Computed values

gaseous Bi(NH2)3, name: triamidobismuth / ωB97M-V//ωB97X-D3(BJ) / change in the cation's energy on relaxing from the neutral's geometry -0.38 eV
gaseous InF(NH2)2, name: diamidofluoroindium / ωB97M-V//ωB97X-D3(BJ) / change in the cation's energy on relaxing from the neutral's geometry -0.89 eV